Calculated properties

Q: What does DFT-HSE06 give for Sb-site Sn (Sn(Sb)) in In2AlAs2Sb in P3m1 (biaxially strained by -1.6% in the ordered crystal's own (0001) plane, 1 out of 4) (remark: doubtful)?
A: The net spin moment of the cell is 0.022 μB and the largest spin moment on one atom is 0.005 μB.

Q: What does DFT-PBEsol give for Ba3LaAs2 in C2/m?
A: The lattice constant a is 6.791 Å, the lattice constant b is 17.44 Å and the lattice constant c is 4.657 Å.

Task: estimate the DFT-r2SCAN result for Zr3Ti10Mo2N15 in P1 (two dopants in close proximity) (remark: doubtful: the reference from which the result counts may be unsound).
Answer: interaction energy of the pair (negative for attraction) 0.088 eV

Task: estimate the r2SCAN+rVV10 result for neutral P on the Ga site (P(Ga)) (site 2 of 4) in Al2Ga4P3As3 in P1 (pure-element reservoirs, 36-atom supercell) (remark: doubtful: it includes the strain energy of another functional's geometry).
Answer: defect formation energy 3.0 eV

Task: estimate the DFT-PBEsol result for calcite-type indium borate in R-3c.
Answer: energy of formation -2.1 eV/atom

Q: What does DFT-r2SCAN give for ordered Sn0.25Ge0.125Si0.625 in Pm?
A: The volume is 24 Å³/atom.

Task: estimate the PBE+D3(BJ) result for Nb-site Ta (Ta(Nb)) in NbWS3Te in P3m1 (1 of 4 replaced).
Answer: lattice constant a 3.228 Å, lattice constant c 12.77 Å, mean distance from the doped site to its 3 nearest neighbours 2.407 Å and change in volume per atom 0.045 %

Q: What does DFT-PBEsol give for the (11-20) surface of HfTiN2 in P-6m2 (4.5 Å film)?
A: The work function is 3.7 eV.